Relaxed structures from a DFT study of W on Ta's site at the 1/2⟨111⟩ 71° mixed dislocation in Ta (Im-3m)

They can include metastable forms and reference structures, such as a clean host or a free molecule. Learned potentials proposed many of the starting structures, and made any amorphous part.

The defect in the dipole's cell (Ta413W), relaxed in PBEsol with the first 225 atoms held:
414
Lattice="30.8487 0 -0.4737 1.2608 27.9065 0.4453 0 0 8.5265" pbc="T T T"
Ta 22.343 0.929 -0.163
Ta 18.21 3.347 -0.18
Ta 26.488 3.178 -0.105
Ta 18.468 7.927 -0.065
Ta 30.692 1.021 -0.037
Ta 14.782 10.532 0.032
Ta 14.874 15.332 0.028
Ta 10.999 13.112 0.087
Ta 10.897 8.396 0.165
Ta 19.362 26.751 0.205
Ta 4.018 3.467 0.433
Ta 8.194 5.916 0.442
Ta 27.772 26.525 0.362
Ta 8.321 1.388 0.553
Ta 16.731 1.161 0.71
Ta 12.544 3.618 0.685
Ta 25.116 0.891 0.83
Ta 20.988 3.244 0.791
Ta 16.938 5.655 0.817
Ta 29.246 3.231 0.864
Ta 13.34 8.198 1.018
Ta 13.573 13.009 0.996
Ta 13.613 17.757 0.997
Ta 9.647 20.142 1.04
Ta 5.534 22.376 1.026
Ta 13.698 22.417 1.038
Ta 9.606 24.735 1.019
Ta 5.402 26.893 0.951
Ta 6.077 8.172 1.098
Ta 9.707 10.812 1.052
Ta 9.69 15.467 1.05
Ta 17.883 24.565 1.094
Ta 13.751 26.983 1.077
Ta 22.186 26.617 1.19
Ta 2.677 1.157 1.415
Ta 6.875 3.611 1.431
Ta 30.578 26.621 1.361
Ta 11.108 1.388 1.567
Ta 19.551 1.027 1.691
Ta 15.388 3.482 1.689
Ta 11.217 5.923 1.664
Ta 27.891 0.925 1.821
Ta 23.741 3.183 1.763
Ta 19.676 5.563 1.765
Ta 15.867 8.04 1.885
Ta 8.526 8.387 1.937
Ta 16.119 12.861 1.906
Ta 16.213 17.662 1.913
Ta 4.061 24.584 1.924
Ta 8.203 26.988 1.936
Ta 12.26 10.707 1.957
Ta 8.401 13.1 2.016
Ta 12.291 15.434 1.957
Ta 8.356 17.796 2.011
Ta 12.322 20.127 1.968
Ta 16.417 22.349 1.992
Ta 8.263 22.433 1.974
Ta 12.353 24.729 1.994
Ta 20.705 24.43 2.068
Ta 16.543 26.885 2.065
Ta 24.985 26.524 2.191
Ta 1.184 3.33 2.306
Ta 5.258 5.752 2.266
Ta 5.515 1.293 2.397
Ta 9.711 3.66 2.478
Ta 13.907 1.295 2.568
Ta 22.343 0.929 2.68
Ta 26.488 3.178 2.737
Ta 18.21 3.347 2.662
Ta 14.147 5.773 2.69
Ta 30.692 1.021 2.806
Ta 18.468 7.927 2.778
Ta 2.568 26.757 2.815
Ta 14.782 10.532 2.874
Ta 10.998 13.112 2.929
Ta 14.874 15.332 2.871
Ta 10.988 17.809 2.925
Ta 14.983 20.069 2.899
Ta 10.982 22.448 2.926
Ta 6.848 24.683 2.892
Ta 10.978 27.022 2.926
Ta 10.897 8.396 3.007
Ta 6.974 20.103 2.959
Ta 15.106 24.668 2.965
Ta 19.362 26.751 3.047
Ta 27.772 26.525 3.204
Ta 4.018 3.467 3.275
Ta 8.194 5.916 3.284
Ta 8.321 1.388 3.396
Ta 12.544 3.618 3.527
Ta 16.731 1.161 3.552
Ta 20.988 3.244 3.633
Ta 25.116 0.891 3.672
Ta 29.246 3.231 3.706
Ta 16.938 5.655 3.659
Ta 13.573 13.009 3.838
Ta 13.613 17.757 3.839
Ta 5.402 26.893 3.793
Ta 6.078 8.172 3.94
Ta 13.341 8.199 3.86
Ta 9.707 10.812 3.894
Ta 9.69 15.466 3.893
Ta 9.647 20.142 3.882
Ta 5.534 22.376 3.869
Ta 13.698 22.417 3.88
Ta 17.883 24.565 3.937
Ta 9.606 24.735 3.861
Ta 13.751 26.983 3.919
Ta 22.186 26.617 4.032
Ta 30.578 26.621 4.203
Ta 2.677 1.157 4.257
Ta 6.875 3.611 4.273
Ta 11.108 1.388 4.409
Ta 19.551 1.027 4.533
Ta 15.388 3.482 4.531
Ta 11.216 5.923 4.506
Ta 23.74 3.183 4.605
Ta 19.676 5.563 4.607
Ta 27.891 0.925 4.663
Ta 15.867 8.04 4.727
Ta 16.119 12.861 4.748
Ta 8.527 8.387 4.779
Ta 12.26 10.707 4.799
Ta 12.291 15.434 4.799
Ta 16.213 17.662 4.755
Ta 12.322 20.127 4.81
Ta 16.417 22.349 4.834
Ta 8.263 22.433 4.816
Ta 4.061 24.584 4.767
Ta 12.353 24.729 4.836
Ta 8.203 26.988 4.778
Ta 8.401 13.1 4.858
Ta 8.356 17.796 4.853
Ta 20.705 24.43 4.911
Ta 16.543 26.885 4.907
Ta 24.985 26.524 5.033
Ta 1.184 3.33 5.148
Ta 5.258 5.752 5.108
Ta 5.515 1.293 5.239
Ta 9.711 3.66 5.32
Ta 13.907 1.295 5.41
Ta 22.343 0.929 5.522
Ta 18.21 3.347 5.504
Ta 14.147 5.773 5.532
Ta 30.692 1.021 5.648
Ta 26.488 3.178 5.58
Ta 18.468 7.927 5.62
Ta 14.782 10.532 5.716
Ta 14.874 15.332 5.713
Ta 14.984 20.069 5.741
Ta 6.848 24.683 5.734
Ta 2.568 26.757 5.657
Ta 10.897 8.396 5.849
Ta 10.999 13.113 5.771
Ta 10.988 17.809 5.767
Ta 6.974 20.103 5.801
Ta 10.982 22.448 5.768
Ta 15.106 24.668 5.807
Ta 10.978 27.022 5.768
Ta 19.362 26.751 5.889
Ta 27.772 26.525 6.046
Ta 4.018 3.467 6.117
Ta 8.194 5.916 6.127
Ta 8.321 1.388 6.238
Ta 16.731 1.161 6.394
Ta 12.544 3.618 6.369
Ta 25.116 0.891 6.514
Ta 20.988 3.244 6.476
Ta 29.246 3.231 6.548
Ta 16.938 5.655 6.501
Ta 5.402 26.893 6.635
Ta 13.341 8.198 6.702
Ta 9.707 10.812 6.736
Ta 13.573 13.009 6.68
Ta 9.69 15.467 6.735
Ta 13.613 17.757 6.681
Ta 9.647 20.142 6.724
Ta 5.534 22.376 6.711
Ta 13.698 22.417 6.722
Ta 9.606 24.735 6.703
Ta 6.077 8.172 6.782
Ta 17.883 24.565 6.779
Ta 13.751 26.983 6.761
Ta 22.186 26.617 6.874
Ta 30.578 26.621 7.045
Ta 2.677 1.157 7.099
Ta 6.875 3.611 7.115
Ta 11.108 1.388 7.251
Ta 11.217 5.923 7.347
Ta 19.551 1.027 7.376
Ta 23.741 3.183 7.447
Ta 15.388 3.482 7.373
Ta 19.676 5.563 7.45
Ta 27.891 0.925 7.506
Ta 15.867 8.04 7.57
Ta 8.527 8.387 7.621
Ta 12.26 10.707 7.641
Ta 16.119 12.861 7.591
Ta 12.291 15.434 7.642
Ta 16.213 17.662 7.598
Ta 4.061 24.584 7.609
Ta 8.203 26.988 7.62
Ta 8.401 13.1 7.7
Ta 8.356 17.796 7.695
Ta 12.322 20.127 7.653
Ta 16.417 22.349 7.676
Ta 8.263 22.433 7.659
Ta 12.353 24.729 7.678
Ta 16.543 26.885 7.75
Ta 20.705 24.43 7.752
Ta 24.985 26.524 7.874
Ta 1.184 3.33 7.99
Ta 5.258 5.752 7.95
Ta 5.515 1.293 8.081
Ta 9.712 3.66 8.162
Ta 13.907 1.295 8.252
Ta 14.147 5.772 8.374
Ta 2.568 26.757 8.5
Ta 10.988 17.809 8.61
Ta 6.974 20.103 8.643
Ta 14.983 20.069 8.584
Ta 10.982 22.448 8.611
Ta 6.848 24.683 8.577
Ta 15.106 24.668 8.65
Ta 10.978 27.022 8.611
Ta 30.351 10.199 -0.19
Ta 30.223 14.939 -0.213
Ta 22.397 5.496 -0.124
Ta 30.558 5.54 -0.112
Ta 26.447 7.776 -0.126
Ta 22.483 10.157 -0.084
Ta 26.417 12.481 -0.149
Ta 22.524 14.902 -0.086
Ta 18.661 12.712 -0.027
Ta 7.151 10.682 0.148
Ta 7.092 15.407 0.147
Ta 19.156 22.256 0.097
Ta 3.539 8.006 0.234
Ta 3.278 12.803 0.209
Ta 23.551 24.293 0.23
Ta 27.9 21.993 0.471
Ta 25.198 19.506 0.744
Ta 25.112 5.466 0.83
Ta 29.118 7.816 0.799
Ta 25.11 10.112 0.827
Ta 29.003 12.5 0.777
Ta 25.086 14.799 0.837
Ta 28.944 17.236 0.771
Ta 21.11 7.844 0.857
Ta 17.313 10.373 0.935
Ta 21.221 12.582 0.885
Ta 17.434 15.199 0.94
Ta 21.313 17.377 0.881
Ta 17.625 19.985 0.978
Ta 1.226 24.445 0.956
Ta 5.828 12.969 1.112
Ta 5.738 17.719 1.105
Ta 21.946 22.139 1.065
Ta 2.083 10.321 1.185
Ta 1.957 15.113 1.176
Ta 1.702 19.905 1.155
Ta 2.458 5.63 1.303
Ta 26.382 24.251 1.279
Ta 30.835 22.16 1.492
Ta 27.736 10.122 1.747
Ta 27.69 14.812 1.712
Ta 31.465 17.418 1.676
Ta 27.83 5.482 1.782
Ta 23.773 7.788 1.787
Ta 19.881 10.251 1.842
Ta 23.804 12.478 1.8
Ta 19.973 15.05 1.85
Ta 23.834 17.203 1.799
Ta 27.565 19.524 1.82
Ta 20.227 19.87 1.87
Ta 4.318 20.025 2.043
Ta 4.625 10.49 2.079
Ta 0.726 12.642 2.147
Ta 4.513 15.276 2.082
Ta 24.879 21.985 2.091
Ta 0.925 7.888 2.189
Ta 29.218 24.301 2.326
Ta 30.258 14.944 2.64
Ta 22.397 5.497 2.718
Ta 30.559 5.539 2.73
Ta 26.446 7.773 2.715
Ta 30.352 10.197 2.655
Ta 26.404 12.452 2.701
Ta 26.389 17.095 2.7
Ta 22.752 19.711 2.737
Ta 30.016 19.737 2.659
Ta 22.48 10.155 2.757
Ta 18.66 12.712 2.815
Ta 22.519 14.902 2.762
Ta 18.78 17.538 2.82
Ta 2.785 22.283 2.928
Ta 19.156 22.256 2.939
Ta 7.151 10.683 2.991
Ta 3.28 12.799 3.05
Ta 7.091 15.407 2.989
Ta 3.157 17.594 3.045
Ta 3.54 8.005 3.076
Ta 23.551 24.292 3.072
Ta 27.901 21.997 3.315
Ta 29.118 7.813 3.642
Ta 28.997 12.513 3.616
Ta 28.939 17.227 3.611
Ta 25.195 19.511 3.589
Ta 25.112 5.465 3.672
Ta 21.11 7.844 3.699
Ta 25.105 10.106 3.671
Ta 21.219 12.579 3.728
Ta 25.098 14.8 3.672
Ta 21.311 17.379 3.725
Ta 17.312 10.373 3.777
Ta 17.433 15.199 3.783
Ta 17.625 19.985 3.82
Ta 1.226 24.445 3.799
Ta 5.74 17.719 3.948
Ta 21.947 22.138 3.908
Ta 2.086 10.319 4.027
Ta 5.829 12.969 3.955
Ta 1.963 15.113 4.019
Ta 1.703 19.907 3.998
Ta 2.458 5.631 4.146
Ta 26.382 24.252 4.121
Ta 30.833 22.157 4.334
Ta 31.464 17.422 4.518
Ta 27.83 5.482 4.625
Ta 23.772 7.785 4.629
Ta 27.737 10.123 4.587
Ta 23.803 12.484 4.642
Ta 27.69 14.816 4.61
Ta 23.833 17.198 4.642
Ta 19.88 10.25 4.685
Ta 19.975 15.05 4.691
Ta 27.566 19.523 4.659
Ta 20.226 19.87 4.713
Ta 4.624 10.49 4.922
Ta 4.515 15.278 4.924
Ta 4.317 20.024 4.886
Ta 24.878 21.987 4.934
Ta 0.924 7.891 5.031
Ta 0.725 12.636 4.99
Ta 29.218 24.3 5.168
Ta 30.347 10.204 5.499
Ta 26.399 12.441 5.54
Ta 30.269 14.945 5.476
Ta 26.382 17.109 5.538
Ta 30.015 19.732 5.505
Ta 22.396 5.496 5.561
Ta 30.559 5.54 5.572
Ta 26.446 7.777 5.558
Ta 22.483 10.158 5.6
Ta 22.525 14.901 5.606
Ta 22.753 19.709 5.58
Ta 18.661 12.713 5.658
Ta 18.782 17.538 5.663
Ta 7.151 10.683 5.833
Ta 7.09 15.406 5.831
Ta 2.785 22.283 5.77
Ta 19.156 22.256 5.782
Ta 3.54 8.005 5.918
Ta 3.277 12.801 5.893
Ta 3.154 17.593 5.89
Ta 23.55 24.293 5.914
Ta 27.901 21.993 6.158
Ta 25.196 19.515 6.432
Ta 25.113 5.466 6.514
Ta 21.11 7.845 6.541
Ta 29.118 7.815 6.483
Ta 25.106 10.107 6.516
Ta 28.982 12.545 6.468
Ta 25.131 14.801 6.524
Ta 28.925 17.201 6.459
Ta 17.312 10.373 6.62
Ta 21.221 12.582 6.569
Ta 17.432 15.199 6.624
Ta 21.313 17.376 6.566
Ta 1.226 24.446 6.64
Ta 17.625 19.985 6.663
Ta 21.947 22.137 6.75
Ta 5.828 12.969 6.797
Ta 5.738 17.718 6.79
Ta 1.701 19.906 6.839
Ta 2.083 10.32 6.868
Ta 1.958 15.113 6.867
Ta 2.458 5.63 6.987
Ta 26.382 24.251 6.963
Ta 30.835 22.159 7.175
Ta 27.736 10.128 7.43
W 27.688 14.817 7.424
Ta 31.459 17.419 7.36
Ta 27.83 5.482 7.467
Ta 23.773 7.788 7.472
Ta 19.881 10.251 7.527
Ta 23.807 12.481 7.484
Ta 19.975 15.049 7.534
Ta 23.837 17.202 7.484
Ta 27.567 19.516 7.502
Ta 20.227 19.87 7.555
Ta 4.317 20.024 7.728
Ta 4.624 10.491 7.764
Ta 0.724 12.638 7.832
Ta 4.513 15.277 7.767
Ta 24.879 21.986 7.777
Ta 0.924 7.891 7.873
Ta 29.218 24.3 8.01
Ta 30.014 19.74 8.342
Ta 26.401 17.069 8.377
Ta 22.755 19.712 8.423
Ta 18.782 17.538 8.505
Ta 2.785 22.282 8.612
Ta 3.154 17.591 8.731

The defect in the dipole's cell (Ta413W), relaxed in PBEsol with the first 216 atoms held:
414
Lattice="30.8487 0 -0.4737 1.2608 27.9065 0.4453 0 0 8.5265" pbc="T T T"
Ta 22.343 0.929 -0.163
Ta 18.21 3.347 -0.18
Ta 26.488 3.178 -0.105
Ta 22.396 5.496 -0.124
Ta 30.56 5.538 -0.113
Ta 18.468 7.927 -0.065
Ta 30.692 1.021 -0.037
Ta 14.782 10.532 0.032
Ta 14.874 15.332 0.028
Ta 7.152 10.682 0.148
Ta 10.999 13.112 0.087
Ta 7.092 15.407 0.147
Ta 3.541 8.005 0.234
Ta 10.897 8.396 0.165
Ta 19.362 26.751 0.205
Ta 4.018 3.467 0.433
Ta 8.194 5.916 0.442
Ta 8.321 1.388 0.553
Ta 16.731 1.161 0.71
Ta 12.544 3.618 0.685
Ta 25.116 0.891 0.83
Ta 20.988 3.244 0.791
Ta 25.112 5.465 0.83
Ta 16.938 5.655 0.817
Ta 29.246 3.231 0.864
Ta 13.34 8.198 1.018
Ta 13.573 13.009 0.996
Ta 13.613 17.757 0.997
Ta 9.647 20.142 1.04
Ta 13.698 22.417 1.038
Ta 9.606 24.735 1.019
Ta 5.402 26.893 0.951
Ta 6.077 8.172 1.098
Ta 9.707 10.812 1.052
Ta 9.69 15.467 1.05
Ta 13.751 26.983 1.077
Ta 2.459 5.63 1.303
Ta 2.677 1.157 1.415
Ta 6.875 3.611 1.431
Ta 11.108 1.388 1.567
Ta 19.551 1.027 1.691
Ta 15.388 3.482 1.689
Ta 11.217 5.923 1.664
Ta 27.891 0.925 1.821
Ta 23.741 3.183 1.763
Ta 27.831 5.48 1.782
Ta 19.676 5.563 1.765
Ta 15.867 8.04 1.885
Ta 8.526 8.387 1.937
Ta 8.203 26.988 1.936
Ta 12.26 10.707 1.957
Ta 8.401 13.1 2.016
Ta 12.291 15.434 1.957
Ta 8.356 17.796 2.011
Ta 12.322 20.127 1.968
Ta 8.263 22.433 1.974
Ta 12.353 24.729 1.994
Ta 16.543 26.885 2.065
Ta 1.184 3.33 2.306
Ta 5.258 5.752 2.266
Ta 5.515 1.293 2.397
Ta 9.711 3.66 2.478
Ta 13.907 1.295 2.568
Ta 22.343 0.929 2.68
Ta 26.488 3.178 2.737
Ta 18.21 3.347 2.662
Ta 22.396 5.496 2.718
Ta 30.56 5.538 2.73
Ta 14.147 5.773 2.69
Ta 30.692 1.021 2.806
Ta 18.468 7.927 2.778
Ta 2.568 26.757 2.815
Ta 14.782 10.532 2.874
Ta 10.998 13.112 2.929
Ta 14.874 15.332 2.871
Ta 10.988 17.809 2.925
Ta 14.983 20.069 2.899
Ta 10.982 22.448 2.926
Ta 6.848 24.683 2.892
Ta 10.978 27.022 2.926
Ta 10.897 8.396 3.007
Ta 7.152 10.682 2.99
Ta 7.092 15.407 2.989
Ta 6.974 20.103 2.959
Ta 15.106 24.668 2.965
Ta 19.362 26.751 3.047
Ta 3.541 8.005 3.076
Ta 4.018 3.467 3.275
Ta 8.194 5.916 3.284
Ta 8.321 1.388 3.396
Ta 12.544 3.618 3.527
Ta 16.731 1.161 3.552
Ta 20.988 3.244 3.633
Ta 25.116 0.891 3.672
Ta 29.246 3.231 3.706
Ta 25.112 5.465 3.672
Ta 16.938 5.655 3.659
Ta 13.573 13.009 3.838
Ta 13.613 17.757 3.839
Ta 5.402 26.893 3.793
Ta 6.078 8.172 3.94
Ta 13.341 8.199 3.86
Ta 9.707 10.812 3.894
Ta 9.69 15.466 3.893
Ta 9.647 20.142 3.882
Ta 13.698 22.417 3.88
Ta 9.606 24.735 3.861
Ta 13.751 26.983 3.919
Ta 2.459 5.63 4.145
Ta 2.677 1.157 4.257
Ta 6.875 3.611 4.273
Ta 11.108 1.388 4.409
Ta 19.551 1.027 4.533
Ta 15.388 3.482 4.531
Ta 11.216 5.923 4.506
Ta 23.74 3.183 4.605
Ta 27.831 5.48 4.624
Ta 19.676 5.563 4.607
Ta 27.891 0.925 4.663
Ta 15.867 8.04 4.727
Ta 8.527 8.387 4.779
Ta 12.26 10.707 4.799
Ta 12.291 15.434 4.799
Ta 12.322 20.127 4.81
Ta 8.263 22.433 4.816
Ta 12.353 24.729 4.836
Ta 8.203 26.988 4.778
Ta 8.401 13.1 4.858
Ta 8.356 17.796 4.853
Ta 16.543 26.885 4.907
Ta 1.184 3.33 5.148
Ta 5.258 5.752 5.108
Ta 5.515 1.293 5.239
Ta 9.711 3.66 5.32
Ta 13.907 1.295 5.41
Ta 22.343 0.929 5.522
Ta 18.21 3.347 5.504
Ta 14.147 5.773 5.532
Ta 30.692 1.021 5.648
Ta 26.488 3.178 5.58
Ta 22.396 5.496 5.561
Ta 30.56 5.538 5.572
Ta 18.468 7.927 5.62
Ta 14.782 10.532 5.716
Ta 14.874 15.332 5.713
Ta 14.984 20.069 5.741
Ta 6.848 24.683 5.734
Ta 2.568 26.757 5.657
Ta 10.897 8.396 5.849
Ta 7.152 10.682 5.833
Ta 10.999 13.113 5.771
Ta 7.092 15.407 5.831
Ta 10.988 17.809 5.767
Ta 6.974 20.103 5.801
Ta 10.982 22.448 5.768
Ta 15.106 24.668 5.807
Ta 10.978 27.022 5.768
Ta 3.541 8.005 5.918
Ta 19.362 26.751 5.889
Ta 4.018 3.467 6.117
Ta 8.194 5.916 6.127
Ta 8.321 1.388 6.238
Ta 16.731 1.161 6.394
Ta 12.544 3.618 6.369
Ta 25.116 0.891 6.514
Ta 20.988 3.244 6.476
Ta 29.246 3.231 6.548
Ta 25.112 5.465 6.514
Ta 16.938 5.655 6.501
Ta 5.402 26.893 6.635
Ta 13.341 8.198 6.702
Ta 9.707 10.812 6.736
Ta 13.573 13.009 6.68
Ta 9.69 15.467 6.735
Ta 13.613 17.757 6.681
Ta 9.647 20.142 6.724
Ta 13.698 22.417 6.722
Ta 9.606 24.735 6.703
Ta 6.077 8.172 6.782
Ta 13.751 26.983 6.761
Ta 2.459 5.63 6.987
Ta 2.677 1.157 7.099
Ta 6.875 3.611 7.115
Ta 11.108 1.388 7.251
Ta 11.217 5.923 7.347
Ta 19.551 1.027 7.376
Ta 23.741 3.183 7.447
Ta 15.388 3.482 7.373
Ta 19.676 5.563 7.45
Ta 27.891 0.925 7.506
Ta 27.831 5.48 7.467
Ta 15.867 8.04 7.57
Ta 8.527 8.387 7.621
Ta 12.26 10.707 7.641
Ta 12.291 15.434 7.642
Ta 8.203 26.988 7.62
Ta 8.401 13.1 7.7
Ta 8.356 17.796 7.695
Ta 12.322 20.127 7.653
Ta 8.263 22.433 7.659
Ta 12.353 24.729 7.678
Ta 16.543 26.885 7.75
Ta 1.184 3.33 7.99
Ta 5.258 5.752 7.95
Ta 5.515 1.293 8.081
Ta 9.712 3.66 8.162
Ta 13.907 1.295 8.252
Ta 14.147 5.772 8.374
Ta 2.568 26.757 8.5
Ta 10.988 17.809 8.61
Ta 6.974 20.103 8.643
Ta 14.983 20.069 8.584
Ta 10.982 22.448 8.611
Ta 6.848 24.683 8.577
Ta 15.106 24.668 8.65
Ta 10.978 27.022 8.611
Ta 30.351 10.197 -0.19
Ta 30.259 14.944 -0.2
Ta 26.446 7.774 -0.126
Ta 22.482 10.158 -0.084
Ta 26.401 12.458 -0.136
Ta 22.523 14.904 -0.079
Ta 18.661 12.714 -0.027
Ta 19.156 22.256 0.097
Ta 3.279 12.801 0.209
Ta 23.552 24.291 0.229
Ta 27.772 26.523 0.361
Ta 27.897 21.991 0.471
Ta 28.908 17.225 0.749
Ta 25.201 19.483 0.748
Ta 29.118 7.812 0.798
Ta 25.105 10.109 0.831
Ta 28.998 12.511 0.767
Ta 25.11 14.838 0.814
Ta 21.11 7.844 0.857
Ta 17.313 10.373 0.935
Ta 21.221 12.58 0.886
Ta 17.433 15.199 0.94
Ta 21.312 17.38 0.88
Ta 17.625 19.985 0.979
Ta 5.533 22.375 1.027
Ta 1.225 24.445 0.956
Ta 5.829 12.969 1.112
Ta 5.74 17.719 1.105
Ta 21.948 22.137 1.067
Ta 17.884 24.565 1.094
Ta 2.085 10.319 1.183
Ta 1.961 15.117 1.18
Ta 1.701 19.907 1.154
Ta 22.188 26.616 1.189
Ta 26.381 24.248 1.279
Ta 30.578 26.62 1.36
Ta 30.834 22.159 1.491
Ta 27.736 10.123 1.746
Ta 27.693 14.811 1.747
Ta 31.462 17.423 1.674
Ta 23.772 7.787 1.788
Ta 19.88 10.25 1.843
Ta 23.806 12.487 1.795
Ta 19.976 15.051 1.85
Ta 23.823 17.204 1.812
Ta 27.565 19.532 1.818
Ta 16.119 12.861 1.907
Ta 16.214 17.661 1.913
Ta 20.226 19.87 1.872
Ta 4.06 24.583 1.925
Ta 4.317 20.025 2.043
Ta 16.418 22.349 1.992
Ta 4.625 10.49 2.079
Ta 0.725 12.638 2.148
Ta 4.515 15.277 2.082
Ta 24.879 21.977 2.088
Ta 20.706 24.429 2.068
Ta 0.925 7.889 2.188
Ta 24.986 26.522 2.189
Ta 29.218 24.3 2.326
Ta 30.261 14.949 2.642
Ta 26.446 7.774 2.715
Ta 30.352 10.195 2.653
Ta 26.401 12.454 2.706
Ta 26.383 17.106 2.678
Ta 22.751 19.71 2.742
Ta 30.016 19.736 2.656
Ta 22.481 10.158 2.758
Ta 18.662 12.713 2.816
Ta 22.522 14.902 2.763
Ta 18.78 17.539 2.822
Ta 2.785 22.284 2.927
Ta 19.155 22.256 2.94
Ta 3.156 17.594 3.046
Ta 3.279 12.8 3.05
Ta 23.551 24.29 3.07
Ta 27.772 26.523 3.204
Ta 27.904 21.997 3.319
Ta 29.118 7.811 3.64
Ta 28.999 12.508 3.612
Ta 28.936 17.231 3.602
Ta 25.197 19.514 3.59
Ta 21.11 7.844 3.699
Ta 25.105 10.106 3.672
Ta 21.22 12.581 3.727
Ta 25.096 14.809 3.667
Ta 21.309 17.378 3.73
Ta 17.313 10.373 3.777
Ta 17.432 15.198 3.782
Ta 17.624 19.986 3.821
Ta 1.226 24.446 3.798
Ta 5.739 17.719 3.947
Ta 21.944 22.139 3.908
Ta 5.534 22.375 3.869
Ta 17.884 24.565 3.936
Ta 2.086 10.319 4.026
Ta 5.828 12.969 3.954
Ta 1.963 15.113 4.02
Ta 1.703 19.908 3.996
Ta 22.187 26.616 4.031
Ta 26.382 24.252 4.121
Ta 30.578 26.619 4.203
Ta 30.836 22.16 4.334
Ta 31.467 17.422 4.515
Ta 23.772 7.786 4.63
Ta 27.736 10.12 4.589
Ta 23.802 12.48 4.639
Ta 27.688 14.822 4.586
Ta 23.836 17.206 4.648
Ta 19.88 10.251 4.685
Ta 16.119 12.861 4.749
Ta 19.974 15.05 4.693
Ta 27.563 19.523 4.664
Ta 20.226 19.872 4.715
Ta 16.214 17.662 4.756
Ta 16.417 22.349 4.834
Ta 4.06 24.583 4.767
Ta 4.625 10.49 4.921
Ta 4.515 15.277 4.925
Ta 4.319 20.026 4.885
Ta 24.874 21.989 4.932
Ta 20.706 24.43 4.91
Ta 0.925 7.889 5.03
Ta 0.727 12.636 4.991
Ta 24.985 26.522 5.032
Ta 29.216 24.298 5.169
Ta 30.351 10.198 5.495
Ta 26.403 12.453 5.547
Ta 30.261 14.943 5.484
Ta 30.014 19.738 5.497
Ta 26.446 7.774 5.559
Ta 22.481 10.155 5.6
Ta 22.522 14.908 5.605
Ta 26.387 17.106 5.575
Ta 22.751 19.708 5.585
Ta 18.661 12.713 5.658
Ta 18.782 17.538 5.664
Ta 2.785 22.283 5.77
Ta 19.155 22.256 5.782
Ta 3.278 12.8 5.893
Ta 3.157 17.595 5.888
Ta 23.55 24.292 5.914
Ta 27.772 26.523 6.046
Ta 27.896 21.984 6.162
Ta 28.95 17.229 6.438
Ta 25.195 19.522 6.437
Ta 21.11 7.844 6.541
Ta 29.118 7.812 6.482
Ta 25.105 10.109 6.516
Ta 28.995 12.515 6.456
Ta 25.09 14.798 6.506
Ta 17.313 10.373 6.619
Ta 21.222 12.582 6.569
Ta 17.433 15.198 6.625
Ta 21.314 17.379 6.57
Ta 1.225 24.445 6.64
Ta 17.626 19.985 6.663
Ta 5.533 22.375 6.711
Ta 5.828 12.969 6.796
Ta 5.738 17.719 6.789
Ta 1.702 19.907 6.838
Ta 21.947 22.137 6.75
Ta 17.884 24.565 6.778
Ta 2.085 10.318 6.868
Ta 1.961 15.115 6.864
Ta 22.187 26.616 6.873
Ta 26.382 24.248 6.962
Ta 30.577 26.619 7.044
Ta 30.831 22.158 7.174
Ta 27.736 10.122 7.43
Ta 27.674 14.851 7.439
Ta 31.464 17.424 7.365
Ta 23.772 7.787 7.472
Ta 19.881 10.251 7.527
Ta 23.803 12.483 7.484
Ta 19.976 15.053 7.534
Ta 23.863 17.2 7.501
Ta 27.561 19.491 7.505
Ta 16.119 12.861 7.591
Ta 16.212 17.662 7.598
Ta 20.228 19.87 7.557
Ta 4.06 24.583 7.609
Ta 4.318 20.026 7.727
Ta 16.418 22.349 7.676
Ta 4.625 10.49 7.764
Ta 0.725 12.636 7.831
Ta 4.514 15.277 7.766
Ta 24.878 21.984 7.779
Ta 20.707 24.429 7.752
Ta 0.925 7.888 7.872
Ta 24.986 26.522 7.874
Ta 29.216 24.298 8.011
Ta 30.009 19.738 8.341
W 26.385 17.112 8.39
Ta 22.757 19.711 8.427
Ta 18.781 17.539 8.506
Ta 2.785 22.283 8.612
Ta 3.156 17.595 8.731
